| crystal | system | theory | remark | result |
|---|---|---|---|---|
| Si3Ge (P-4m2) with Te on 4.17% of the Si sites (1.5×10²¹ cm⁻³) | ordered alloy, periodic array of neutral dopants, site beside 2 Si and 2 Ge, at the undoped r2SCAN lattice, site symmetry mm2, no spin-orbit coupling | LAK on r2SCAN geometries | the same calculation in HSE06 missed its lab check; another form is close in energy, and other methods may prefer it | m*<sub>opt</sub> (undoped host, rigid bands, same electron concentration) 0.470 m0; bare plasma energy for the same number of electrons in the rigid bands of the undoped host 2.97 eV |
| SiGe (F-43m) with In on 1.56% of the Si sites (3.7×10²⁰ cm⁻³) | ordered alloy, periodic array of neutral dopants, at the undoped r2SCAN lattice, no spin-orbit coupling | DFT-r2SCAN | the same calculation in HSE06 missed its lab check | optical effective mass of the undoped host at the same hole concentration in the rigid-band approximation 0.298 m0; unscreened plasma frequency ħω_p (rigid-band model of the undoped host, same hole density) 1.30 eV |